Computed values

ωB97M-V//ωB97X-D3(BJ) predicts that gaseous AsEt (name: ethylarsenic) has an adiabatic ionization potential of 8.33 eV.